| Formula | Symmetry | Case | Method | Remark | Result |
|---|---|---|---|---|---|
| ZnSiO3 | C2/m | uniaxial strain ∥ [010]: -1.5% | DFT-PBEsol | - | elastic strain energy 2.262 meV/atom; uniaxial normal stress (compression negative) -4.718 GPa |
| Hf2SSe3 | - | sheet, +3% biaxial strain in its plane | CHGNet 0.3.0 (machine-learned potential) | - | elastic strain energy 7.498 meV/atom; mean in-plane stress (σxx + σyy)/2 (negative in compression) 1.033 N/m |
| HgCdSeTe | Pmm2 | -4.5% (010) biaxial strain, out-of-plane dimension fixed | PBEsol+D3(BJ) | - | elastic strain energy 47.69 meV/atom; direction-averaged in-plane stress σip (positive for tension) -6.066 GPa |
| LiAg3O2 | Ibam | -1% biaxial strain in the (001) plane | SevenNet-l3i5+D3(BJ) (machine-learned potential) | - | elastic strain energy 1.126 meV/atom; direction-averaged in-plane stress σip (positive for tension) -1.313 GPa |
| cubic LaAlO3 | Pm-3m | -0.75% (001) biaxial strain | PET-OMAD-S (machine-learned potential) | - | elastic strain energy 1.382 meV/atom; direction-averaged in-plane stress σip (positive for tension) -2.725 GPa |
| alpha-PbO | - | -1% (001) biaxial strain | PBE+D3(BJ) | - | elastic strain energy 1.449 meV/atom; direction-averaged in-plane stress σip (positive for tension) -1.121 GPa |
| HfZr2Ti2N5 | R3m | +2.4% (0001) biaxial strain | PET-OMAD-S (machine-learned potential) | - | elastic strain energy 14.79 meV/atom; direction-averaged in-plane stress σip (positive for tension) 9.104 GPa |
| Sr2ZrSnO6 | I4/m | +2% (110) biaxial strain | rigid-ion Morse (force field) | - | elastic strain energy 11.78 meV/atom; direction-averaged in-plane stress σip (positive for tension) 6.541 GPa |
| WTi3O8 | Cm | -0.8% (001) biaxial strain | MACE-MPA-0 (machine-learned potential) | - | elastic strain energy 0.971 meV/atom; direction-averaged in-plane stress σip (positive for tension) -1.545 GPa |
| WMoS2Se2 | P3m1 | +2% biaxial strain in the (0001) plane | GFN1-xTB (tight binding) | - | elastic strain energy 8.505 meV/atom; direction-averaged in-plane stress σip (positive for tension) 3.615 GPa |
| SnGeS2Se2 | Pm | uniaxial strain ∥ [001]: +2.4% | r2SCAN+D3(BJ) | - | elastic strain energy 4.801 meV/atom; uniaxial normal stress (compression negative) 2.749 GPa |
| MgZnSn2O6 | R3 | +3.6% (0001) biaxial strain | DFT-PBEsol | doubtful | elastic strain energy 29.96 meV/atom |
| hexagonal close-packed Mg | - | +2% (0001) biaxial strain, out-of-plane dimension fixed | PET-OMAD-S (machine-learned potential) | - | elastic strain energy 4.612 meV/atom; direction-averaged in-plane stress σip (positive for tension) 1.567 GPa |
| RbCd4As3 | R-3m | -1% (0001) biaxial strain | DFT-PBE | - | elastic strain energy 1.837 meV/atom; direction-averaged in-plane stress σip (positive for tension) -0.901 GPa |
| BiSbTe3 | - | sheet, -1.5% biaxial strain in its plane | PBE+D3(BJ) | - | elastic strain energy 3.544 meV/atom; mean in-plane stress (σxx + σyy)/2 (negative in compression) -1.196 N/m |
| Ga3AlP4 | R3m | +1.2% (0001) biaxial strain | SevenNet-0 (machine-learned potential) | - | elastic strain energy 2.393 meV/atom; direction-averaged in-plane stress σip (positive for tension) 1.522 GPa |